{"compound": "non-crystalline In-Ga oxide of metal composition In:Ga = 2:1", "system": "O atom (of a hydroxyl; neighbours In at 2.26 Å (which has 6 O), In at 2.32 Å (6 O); H at 0.973 Å; 0.97 Å from the defect) at interstitial H (charge +1; as a hydroxyl; nearest metals In at 2.5 Å, Ga at 2.6 Å, In at 2.6 Å, Ga at 2.8 Å and In at 2.8 Å)", "method": "r2SCAN ΔSCF", "remark": "a learned potential made the glass; without the cell's charged background, about 0.2 eV higher per unit of positive charge", "ΔBE(O 1s) relative to the O mean in the defect-free film [eV]": 1.23}
{"compound": "a-InGaZnO4 terminated by OH at an areal density of 6.9 nm⁻²", "system": "band of the skeletal bend at Al bonded to two Cl and two O (mixed with the Al-Cl stretch of Cl bonded to Al and In; Zn-O stretch of O bonded to Al and two Zn; one mode per cell) at the reacting site before the step O-AlCl2* + H2O → O-AlCl(OH)* + HCl (earlier: AlCl3 monomer binds at O-H and loses Cl as HCl), supercell cross-section 1.2 nm²", "method": "DFT-PBEsol", "remark": "not checked against measurements; one small patch, and a learned potential made the glass; less sure, as it couples to atoms that were held", "integrated IR absorption intensity per cell, polarised along the surface normal [km/mol]": 29}
{"compound": "non-crystalline Ga-Zn oxide of metal composition Ga:Zn = 1:5", "system": "O atom (bonded to 1 Ga and 2 Zn at 1.87 to 2.00 Å), quenched structure 5, no defects", "method": "r2SCAN with semicore states", "remark": "such values missed their lab check; a learned potential made the glass", "¹⁷O QCC (C_Q) [MHz]": 5.05}
{"compound": "aqueous-phase F⁻ plus NH4⁺ step cleaving the Ge-Ge bond of GeH2(OH)-GeH3 (cluster representation of germanium)", "system": "3 additional explicit water molecules, 1 M preassociated etchant, associative pathway", "method": "r2SCAN-D4/SMD//B3LYP-D4", "remark": "this method missed its lab check; the change with temperature is unreliable; ωB97M-V's barriers for Ge and SiGe are far above those from measured etch rates", "base-10 logarithm of the per-bond Eyring rate in s⁻¹ at 80 °C and a pre-associated etchant concentration of 1 mol L⁻¹": -5.9}
{"compound": "an SnS-type monolayer of SnGeSeTe (Ge and Se above, Sn and Te below)", "system": "in a form that is relaxed from a start with the two planes slid opposite ways, and the metals close together between the chalcogens, on the polar form's lattice", "method": "DFT-r2SCAN", "remark": "not checked against measurements; the gap closes away from the polar form, so it's sensitive to the k-mesh", "total energy minus that of the polar form [meV per 4-atom cell]": -116.45}
{"compound": "monoclinic ZrO2", "system": "complex of a C dopant on an O site and a Sr dopant on a Zr site, charge +1, spin 1/2, on the O site with 3 Zr at a mean 2.09 Å, about C1 symmetry, nucleus: Sr with 6 O at 2.31 to 2.44 Å and 1 C at 2.54 Å, part of the defect, 2.54 Å from the atom with the most spin", "method": "DFT-HSE06", "remark": "this charge is never the stable one; the isotropic part lacks core polarization", "⁸⁷Sr hyperfine principal value A1 (ordered by increasing magnitude) [MHz]": 0.38, "⁸⁷Sr A-tensor principal component (second largest in magnitude) [MHz]": 3.17, "⁸⁷Sr principal hyperfine coupling constant of largest magnitude [MHz]": 3.35}
{"compound": "amorphous-phase In2O3", "system": "In atom (neighbours O at 2.16, 2.19, 2.21, 2.24 and 2.36 Å; H at 1.94 Å; nearest metal In at 2.96 Å; 1.94 Å from the defect) at interstitial H (charge -1; as H on metal; nearest metals In at 1.9 Å, In at 2.1 Å, In at 2.9 Å, In at 3.3 Å and In at 3.4 Å)", "method": "DFT-r2SCAN", "remark": "not checked against measurements; a learned potential made the glass; usually not the lowest form at this charge; without the cell's charged background, about 0.2 eV higher per unit of positive charge; with the core hole its sign may differ", "initial-state contribution to the In 1s binding energy shift from the average over In atoms in the defect-free film [eV]": 0.21, "In 1s binding energy shift without final-state effects, relative to the same atom in the absence of the defect [eV]": -0.16}
{"compound": "bare Ru(0001)", "system": "C atom (bonded to H, 2 C and Ni; one of 4 alike) of intact adsorbed NiCp2, coverage 0.99 per nm²", "method": "r2SCAN on r2SCAN+rVV10 geometries", "remark": "partly dissociated, with a bond stretched by over 18%", "Bader charge on C in the ground state [e]": -0.06, "final-state Bader charge of C, including the core-hole charge [e]": -1.22, "adsorbate's uptake of Bader electrons in response to core ionisation (overstates the charge transfer)": 0.88, "range of initial-state C 1s core-level shifts among like atoms (max − min) [eV]": 0.21}
{"compound": "O3 adsorbed on GaN(0001), with three F for every four top Ga atoms", "system": "coverage 0.95 per nm², intact", "method": "rev-vdW-DF2//r2SCAN+rVV10", "remark": "not checked against measurements; the gap nearly closes, so it's sensitive to the cell and method; the slab has an unscreened polarization field; a bond of the surface opens", "E_slab+ads − E_slab − E_ads,free [eV]": -0.89}
{"compound": "gas-phase ligand exchange Mo((CH3)3CN)2Cl2 + SiH3N(CH3)2 → Mo((CH3)3CN)2(N(CH3)2)Cl + SiH3Cl", "method": "ωB97M-V//ωB97X-D3(BJ)", "quantum tunnelling correction factor at 100 °C from the Eckart model for the highest transition state": 1, "quantum tunnelling correction factor at 200 °C from the Eckart model for the highest transition state": 1, "quantum tunnelling correction factor at 300 °C from the Eckart model for the highest transition state": 1, "quantum tunnelling correction factor at 400 °C from the Eckart model for the highest transition state": 1}
{"compound": "A-La2O3", "system": "complex of a Zr dopant on a La site and an O vacancy, lowest-energy configuration for each charge state", "method": "DD-r2SCAN", "remark": "not checked against measurements", "lowest principal value of the elastic dipole tensor for q = +1, EF = E_VBM (positive = expansive) [eV]": -6.8, "middle eigenvalue of the elastic dipole tensor, charge state +1, EF at the valence band maximum (positive for lattice expansion) [eV]": -4.8, "maximum principal elastic dipole, charge +1, EF − E_VBM = 0 (positive for expansion) [eV]": -0.2}
{"compound": "non-crystalline Ga-Zn oxide of metal composition Ga:Zn = 1:2", "system": "Zn atom (bonded to 5 O; 3.81 Å from the defect) at an O vacancy holding two H (charge 0; as two H on metals; the missing O was bonded to 1 Ga and 3 Zn; nearest metals Ga at 1.7 Å, Zn at 2.2 Å, Zn at 2.4 Å, Zn at 2.5 Å and Zn at 3.3 Å)", "method": "LAK on r2SCAN geometries", "remark": "such values missed their lab check; a learned potential made the glass; includes a lasting rearrangement of the glass", "⁶⁷Zn C_Q [MHz]": -13.5}